Computed values

CaMgMo2O8 (P422, #89) / WC (remark: doubtful: the cell and its end members may not have kept one structure) / enthalpy of mixing ΔH_mix from the P4/nbm end members CaMoO4 and MgMoO4 15.22 meV atom⁻¹